Calculated properties

Compound; Case; Theory; Remark; Result
one V atom on suspended single-layer 1H-WS2 with a vacancy cluster of one W plus three nearest-neighbour S atoms, cut from the top face; -; rev-vdW-DF2 on r2SCAN+rVV10 geometries; the same calculation in r2SCAN+rVV10 missed its lab check; "adsorption energy at the most stable site, relative to the isolated atom (positive = bound) 7.07 eV; energy of the most strongly bound site measured from the adatom state on the pristine sheet -4.86 eV"
gas-phase oxidative addition NbHCp2 + H2O → NbH2Cp2(OH); -; ωB97M-V//ωB97X-D3(BJ); this method missed its lab check on transition metals' reaction enthalpies; "ΔH_rxn at 298 K -72.3 kJ/mol; reaction free energy ΔG at 100 °C and 1 bar -8.9 kJ/mol; reaction free energy ΔG at 200 °C and 1 bar 7.9 kJ/mol; reaction free energy ΔG at 300 °C and 1 bar 24.6 kJ/mol; reaction free energy ΔG at 400 °C and 1 bar 41.0 kJ/mol"
amorphous In-Ga oxide (In:Ga = 1:5); "O atom (bonded to 2 In and 1 Ga; 2.77 Å from the defect) at an O vacancy holding one H (charge +1; as H on metal; the missing O was bonded to 3 Ga; nearest metals Ga at 2.0 Å, Ga at 2.1 Å, Ga at 2.2 Å, In at 3.5 Å and In at 3.7 Å)"; HSE06 on r2SCAN geometries; "such values missed their lab check; a learned potential made the glass"; ¹⁷O NMR quadrupolar coupling parameter C_Q 5.55 MHz
amorphous InGaZnO4 (cooled at 3 K/ps); "Zn atom (bonded to 4 O and 1 H; to 4 O without the defect; 1.91 Å from the defect) at an O vacancy holding one H (charge -1; as H on metal; the missing O was bonded to 1 In, 1 Ga and 2 Zn; nearest metals Zn at 1.3 Å, Ga at 1.9 Å, Zn at 1.9 Å, In at 2.6 Å and Ga at 3.2 Å)"; DFT (r2SCAN); "such values missed their lab check; a learned potential made the glass; it may ionize in a larger cell; metals trap two of the electrons, and in HSE06 such forms are almost never as stable as charge +1"; "⁶⁷Zn quadrupolar coupling constant C_Q 20.2 MHz; quadrupolar asymmetry 0.70"